First-principles data

crystal  case  method  remark  result
additional N atom in a-Ta75Si25  in one cell, at the highest saddle of the easiest endless path, with nearby atoms Ta 1.93, Ta 1.95, Ta 2.03, Ta 2.38 Å away  DFT-r2SCAN  a learned potential made the glass; no mode is imaginary here, as the unstable one also moves the host  N vibrational frequency (frozen host, lowest of three modes) 98 1/cm; N vibrational frequency (host atoms fixed, middle of three modes) 498 1/cm; vibrational frequency ν_max of N (highest of 3 modes, fixed host) 848 1/cm
gaseous Fe(C8H18N3)2(tmeda) (C8H18N3 has SMILES CC(C)(C)N=N[N-]C(C)(C)C)  from the crystal, s.g. C2/c, 2 f.u./primitive cell  r2SCAN on an unrelaxed geometry taken from a crystal  -  energy difference E(S = 1) minus E(S = 2) 78 kJ mol⁻¹; energy difference E(S = 0) minus E(S = 2) 132 kJ mol⁻¹
third transition state in the aqueous cleavage of the Si-N bond of Si(OSiH3)3-NHSiH3 (a cluster model of silicon oxynitride) by HO2⁻ (keeping its O-O bond)  3 further explicit waters, etchant at 1 mol/L, associative path; at this point: Si-N breaks  B3LYP-D4/C-PCM  -  Si(central)–N(leaving) bond length 2.615 angstrom; modulus of the imaginary frequency ωi 96 1/cm
indium(III) phosphide  phosphorus-on-indium antisite next to substitutional sulfur on the phosphorus site, charge +1, atom: In with 1 S at 2.52 Å and 3 P at 2.53 to 2.55 Å, 2.5 Å from the defect  PBEsol ΔSCF on r2SCAN geometries  such values missed their lab check, which had only other elements; one k-point can split like atoms by about 0.3 eV  ΔBE(In 3d) vs. defect-free bulk 0.31 eV
hydroxylated m-HfO2(-111) slab with 2.3 singly coordinated and 2.3 bridge-bonded OH groups per nm² of surface  N atom (in C4H12N2Sn; bonded to 2 C and Sn) of the adsorbed product of the step O-H* + O-Sn(NMe2)3* → (O)2Sn(NMe2)2* + HNMe2 (earlier: Sn(NMe2)4 binds at O-H and loses NMe2 as HNMe2), θ = 0.76 nm⁻²  HSE06 ΔSCF on r2SCAN+rVV10 geometries  not checked against measurements; the product may have lower forms  N 1s binding energy shift with respect to N bound to 2 C and one Sn in gas-phase TDMASn 0.22 eV
reaction OH* → H* + O* on Si/Ti-terminated C54-TiSi2(131) (axes a < b < c)  -  optB88-vdW//rev-vdW-DF2  not checked against measurements  reaction energy with each species adsorbed separately -0.64 eV
a-In–Ga–Zn–O with cation ratio In:Ga:Zn = 1:4:1  O atom (bonded to 3 Ga; 2.47 Å from the defect) at interstitial H (charge -1; as H on metal; nearest metals Ga at 1.7 Å, Zn at 1.9 Å, Ga at 2.5 Å, Ga at 2.6 Å and Ga at 3.2 Å)  LAK on r2SCAN geometries  such values missed their lab check; a learned potential made the glass; usually not the lowest form at this charge  ¹⁷O quadrupole coupling C_Q (eQV_zz/h) -4.65 MHz
amorphous SiO2 surface carrying 4.1 × 10¹⁴ OH/cm²  band of the Si-O stretch of OH bonded to Si (the lower in wavenumber of 2 such; one mode per cell) at the reacting site after the step O-H* + Hf(NEtMe)4 → O-Hf(NEtMe)3* + HNEtMe, supercell cross-section 1.5 nm²  r2SCAN+rVV10  such values missed their lab check in r2SCAN+rVV10; one small patch, and a learned potential made the glass; the product may have lower forms  harmonic frequency 931 1/cm; harmonic frequency ω of the deuterated analog (D for H) 932 1/cm
perovskite-structured SrZrO3  Pnma phase, (001) film biaxially strained by 0%, pseudocubic setting with a ≤ b  DFT-PBEsol  the same calculation in r2SCAN+rVV10 missed its lab check; r2SCAN+rVV10 missed a lab check of how strain shifts anatase's soft mode  c-axis soft-mode frequency 98 1/cm; relative weight of the soft mode in the phonon part of the permittivity (E ∥ c) 0.11
amorphous In-Ga oxide (In:Ga = 3:1)  O atom (bonded to 2 In and 1 Ga at 1.86 to 2.16 Å), defect-free, quenched sample 7  LAK on r2SCAN geometries  such values missed their lab check; a learned potential made the glass  ¹⁷O quadrupole coupling C_Q (eQV_zz/h) 4.29 MHz
bare hexagonal La2O3(0001)  surface O atom (bonded to 4 La; 1.0 Å below the adsorbate-free surface's top heavy atom) beside reacted SiH2Cl2 (split into ClH2Si (on La and O) and Cl (on La)), coverage 0.83 per nm²  r2SCAN on r2SCAN+rVV10 geometries  other products may be lower  Q_Bader of O (ground state) -1.35 e
clean GaN(10-10) slab  O atom (bonded to C) of intact adsorbed CoCp(CO)2, θ = 1.01 nm⁻²  PBEsol ΔSCF on r2SCAN+rVV10 geometries  its lab check passed, but had no case like this  O 1s binding energy (referenced to the vacuum level of the adsorbate-free surface, calibrated to one measured line) 538.29 eV
bare Mo(110)  C atom (bonded to H, 2 C and Ru; one of 4 alike) of intact adsorbed tricarbonyl(1,3-cyclohexadiene)ruthenium, coverage 0.89 per nm²  r2SCAN ΔSCF on r2SCAN+rVV10 geometries  not checked against measurements  initial-state part of the C 1s shift (relative to C bonded to H, 2 C and Ru in gaseous Ru(chd)(CO)3, a mean over 4 such atoms, after adding the adsorbate-free surface's work function) 0.38 eV
the gas-phase protolysis SiCl(OH)3 + H2O → Si(OH)4 + HCl  -  transition-state theory with Eckart tunneling on PW6B95-D3(BJ)//ωB97X-D3(BJ)  the same calculation in ωB97M-V missed its lab check on rates; part of the path wasn't followed, so the barrier may be higher  log10 rate constant (cm3 molecule-1 s-1, 100 °C, high-P limit) -21.6; log10 rate constant (cm3 molecule-1 s-1, 200 °C, high-P limit) -20.0; log10 rate constant (cm3 molecule-1 s-1, 300 °C, high-P limit) -19.0; log10 rate constant (cm3 molecule-1 s-1, 400 °C, high-P limit) -18.2
reaction Ru(PhEt)(chd)(g) → Ru(s) + PhEt(g) + chd(g)  PhEt: ethylbenzene, chd: 1,3-cyclohexadiene  rev-vdW-DF2  this method missed its lab check, putting depositions too far uphill  ΔE_elec of reaction -0.80 eV; reaction free energy ΔG(T = 200 °C, pi = 1 bar for each gas) -1.74 eV; reaction free energy ΔG(T = 300 °C, pi = 1 bar for each gas) -1.93 eV; reaction free energy ΔG(T = 400 °C, pi = 1 bar for each gas) -2.11 eV
baddeleyite (zirconium oxide)  substitutional carbon on the oxygen site next to substitutional lanthanum on the zirconium site, charge -1, on the O site with 4 Zr at 2.15 to 2.27 Å, atom: C with 1 O at 1.54 Å, 3 Zr at 2.10 to 2.37 Å and 1 La at 2.48 Å, part of the defect  DFT-r2SCAN  -  QTAIM atomic charge of C in the ground state -0.98 e